{"compound": "Ti2Ru3IrAl2", "space_group": "No. 119", "method": "PBEsol+DMFT", "largest lasting moment of a d shell in the paramagnet [μB]": 0.065, "largest instantaneous moment of a d shell [μB]": 1.521, "mass enhancement of the quasiparticles": 1.101}
{"compound": "BaRuCoAs2", "space_group": "No. 119", "method": "PBEsol+DMFT", "largest lasting moment of a d shell in the paramagnet [μB]": 0.075, "largest instantaneous moment of a d shell [μB]": 1.474, "mass enhancement of the quasiparticles": 1.169}